First-principles data

At the r2SCAN molecular dynamics level, one impact of a neutral 5 eV O atom on bare m-HfO2(-111) surface (incident along the normal, on a line that passes 0.80 Å from O 1.2 Å below the top and 1.59 Å from Hf 1.2 Å below the top, slab at 0 K) (remark: the total energy wasn't well conserved; one trajectory, not a mean) shows a maximum O recoil energy in the slab of 2.19 eV and a maximum Hf recoil energy in the slab of 0.74 eV.